First-principles data

LuNi [Pnma, orthorhombic] / DFT-r2SCAN / CIE 1976 lightness: 80 / CIELAB red-green coordinate a*: 1 / CIELAB b*: 4 / C*: 4
Cu2MnSiS4 [I-42m, tetragonal] / DFT-HSE06 / computed minimum direct energy gap: 2.86 eV